Crystal; Symmetry; Case; Method; Remark; Average displacement of first-nearest-neighbor atoms away from the defect site [Å]; Maximum atomic displacement in the host lattice [Å]
La₄SbSe₂S; Imma; neutral Sb vacancy (VSb), cell size N_atoms = 32; r2SCAN meta-GGA; -; -0.025; 0.036
Ga₃Cu₁₁; Pm; neutral Ga vacancy (VGa) (site 2 of 2), cell size N_atoms = 28; r2SCAN meta-GGA; -; -0.031; 0.074
Ge₁₅Si; Fmm2; neutral Ge vacancy (VGe) (site 2 of 5), cell size N_atoms = 32; r2SCAN meta-GGA; -; -0.257; 0.276
HgCs₂F₅; P4/mmm; neutral F vacancy (VF) (6-fold site), cell size N_atoms = 32; r2SCAN meta-GGA; -; -0.070; 0.189
In₂Ag₃La; P6₃/mmc; neutral In antisite on the Ag site (InAg) (11-fold site), cell size N_atoms = 36; r2SCAN meta-GGA; -; 0.057; 0.317
VTiO₄; Pmc2₁; neutral O vacancy (Vac_O) (next to 2 Ti and 1 V), cell size N_atoms = 24; r2SCAN meta-GGA; -; 0.043; 0.750
Mo₂NbHfN₄; P3m1; neutral Mo vacancy (VMo) (site 1 of 2), cell size N_atoms = 32; r2SCAN meta-GGA; -; 0.098; 0.114
tetragonal BTO; P4mm; neutral O vacancy (VO) (next to 2 Ti), cell size N_atoms = 30; DFT (PBEsol); doubtful: the cell, or its vacuum, may be too small for this result; 0.097; 0.141
PtCu₄Ca₂Ge₃; P4̄m2; neutral Ge vacancy (VGe) (4-fold site), cell size N_atoms = 30; r2SCAN meta-GGA; -; 0.015; 0.111
Ni₃Mg₂B; R3̄m; neutral Mg antisite on the Ni site (MgNi), cell size N_atoms = 24; r2SCAN meta-GGA; -; 0.083; 0.223
Al₃Co₃WTi; P4̄m2; neutral Ti vacancy (VTi), cell size N_atoms = 32; r2SCAN meta-GGA; -; -0.047; 0.178
CsFe2S3; C2/m; neutral S vacancy (6-fold site), 24-atom cell; DFT (PBEsol); -; 0.160; 0.208
LaOH; R-3m; neutral H vacancy, 24-atom cell; r2SCAN meta-GGA; -; -0.002; 0.012
Zn₂Ag₃La; P6/mmm; neutral Ag vacancy (VAg), cell size N_atoms = 36; r2SCAN meta-GGA; -; -0.057; 0.064
Zn₂MgSr₅; Fmmm; neutral Mg antisite on the Zn site (MgZn), cell size N_atoms = 32; r2SCAN meta-GGA; -; 0.083; 0.151
Mg₂STe; R3m; neutral Mg vacancy (VMg) (next to 1 S and 3 Te), cell size N_atoms = 64; r2SCAN meta-GGA; -; -0.255; 0.380
SnGe₆Si; R3; neutral Sn vacancy (VSn), cell size N_atoms = 32; r2SCAN meta-GGA; -; -0.190; 0.519
NbHf₄C₄; I4/m; neutral C vacancy (VC), cell size N_atoms = 36; r2SCAN meta-GGA; -; 0.077; 0.097
cubic Laves phase Mo₂Hf; -; neutral Hf vacancy (VHf), cell size N_atoms = 24; r2SCAN meta-GGA; -; -0.006; 0.008
GaZn₃Sr₄; Pmm2; neutral Sr vacancy (VSr) (next to 4 Ga and 3 Zn), cell size N_atoms = 32; r2SCAN meta-GGA; -; 0.047; 0.325
AuNi₃O; Pm3̄m; neutral Au vacancy (VAu), cell size N_atoms = 35; r2SCAN meta-GGA; -; -0.009; 0.036
SnGe₇; Imm2; neutral Ge vacancy (VGe) (site 5 of 7), cell size N_atoms = 32; r2SCAN meta-GGA; -; -0.479; 1.796
Sr2Rh3PtGa4; P-4m2; neutral Ga vacancy (site 2 of 3), 30-atom cell; r2SCAN meta-GGA; -; -0.013; 0.061
TiZrN₂; P3̄m1; neutral Zr vacancy (VZr) (site 1 of 2), cell size N_atoms = 48; r2SCAN meta-GGA; -; 0.069; 0.106